First-principles data

crystal	symmetry	theory	remark	E_f [eV per atom]
trigonal Sc5FeTe6	P-31m, No. 162	rev-vdW-DF2	doubtful: it includes the strain energy of another functional's geometry	-0.99
tetragonal AgZn2Al	I-4m2, No. 119	DFT-r2SCAN	-	0.04
hexagonal La2PdNiSb2	P-6m2, No. 187	GAM	doubtful: it relaxed to a cell whose proportions differ from the given one's by over 8%	-0.71
trigonal BaGe2Te3	P-3m1, No. 164	revTPSS	-	-0.60
trigonal ordered Mg0.5Cd0.5S0.75Se0.25	P3m1, No. 156	DFT-r2SCAN	-	-1.21
orthorhombic ordered K0.5Na0.5CN	Pmc21, No. 26	DFT-PBEsol	-	-0.12
orthorhombic ordered Cs0.25Rb0.25Li0.5Br	Amm2, No. 38	MS1	-	-1.83
trigonal Ga3NPSb	P3m1, No. 156	DFT (LDA)	-	-0.09
tetragonal MoAu2Cu	P4/mmm, No. 123	AM05	-	0.10
cubic Li2ZnSi	F-43m, No. 216	SCAN	-	-0.28
AlRh2NiC	P4/mmm	DFT-PBEsol	-	-0.27
trigonal ordered AlTlS0.5Se1.5	P3m1, No. 156	MS2	doubtful: it includes the strain energy of another functional's geometry	-0.75
hexagonal BaNi3Cu2	P6/mmm, No. 191	MACE-MPA-0 (machine-learned potential)	-	0.05
Sr2FeTaO6	Fm-3m	DFT-PBEsol	not the ground state	-2.66
La3In2	Immm	r2SCAN+SOC	-	-0.56
TaTi2Ru	P4/mmm	DFT-HSE06	doubtful: it includes the strain energy of another functional's geometry	-0.47